Simulation summary

RPBE run on grain-boundary Be in bcc Mo, S3 (111)[1-10] symmetric tilt boundary, one solute atom per 0.69 nm² (remark: the same calculation in r2SCAN missed its lab check) finished: segregation energy at the most stable site, relative to a substitutional site in bulk Mo (negative = favorable segregation) = -1.20 eV
LC-ωPBE-D3(BJ)/SMD//B3LYP-D4 with no outer waters run on aqueous-phase ligand exchange [Bi(C6H4O2)(H2O)3]⁺ + C6H4O2²⁻ → [Bi(C6H4O2)2]⁻ + 3 H2O, ligand, in any protonation state: catecholate (remark: the same calculation in ωB97M-V/SMD missed its lab check; the method's mean absolute error on like measurements is 10.4 log units) finished: log K for binding at 25 °C = 32.5
PBEsol ΔSCF on r2SCAN+rVV10 geometries run on clean (010) face of orthorhombic NiSi (Pnma, shortest axis b), F atom (bonded to Ta, and to Si of the surface) of intact adsorbed TaF5, coverage 0.89 per nm² (remark: not checked against measurements; the thin slab distorts; the surface is metastable, as it has a lower form; partly dissociated, with a bond stretched by over 18%; at best metastable, as a reacted form is lower) finished: ΔEB(F 1s) + Φ(adsorbate-free surface), relative to the average over 5 F bonded to Ta in gaseous TaF5 = -2.27 eV
DD-r2SCAN run on bixbyite indium oxide, Zn substituting for In paired with the H interstitial, on the In site with 6 O neighbours at a mean 2.19 Å, net spin 1 μB at charge +1 and 0 μB at charge 0, in a metastable form at charge 0 finished: charge-state transition level (+1/0) referenced to the VBM = 1.08 eV, charge-state transition level (+1/0) under the CBM = 2.44 eV